Computed values

crystal  space group  system  theory  d(Ti–N) of the most stretched bond at tensile strain ε = 0% [angstrom]  d(Ti–N) of the most stretched bond at tensile strain ε = 1% [angstrom]  d(Ti–N) of the most stretched bond at tensile strain ε = 2.5% [angstrom]  d(Ti–N) of the most stretched bond at tensile strain ε = 5% [angstrom]  d(Ti–N) of the most stretched bond at tensile strain ε = 7.5% [angstrom]  d(Ti–N) of the most stretched bond at tensile strain ε = 10% [angstrom]
TiN  Fm-3m  under a constant hydrostatic pressure of 8 GPa, in tension along [111], other stresses relaxed, stress and strain counted from the hydrostatic state  DFT-r2SCAN  2.098  2.101  2.107  2.117  2.128  2.141